[r2SCAN on HSE06 geometries] theta-aluminum(III) oxide, complex formed by a Mg substitutional on Al and a N substitutional on O, charge +1, spin 1/2, on the O site with 3 Al at a mean 1.83 Å and the Al site with 6 O at a mean 1.93 Å, about C1 symmetry, nucleus: Al with 3 O at 1.72 to 1.76 Å and 1 N at 1.91 Å, 1.91 Å from the atom with the most spin: quadrupole coupling eQVzz/h of ²⁷Al = 8.58 MHz, net spin on the atom (in its Voronoi cell) = 0.001 electrons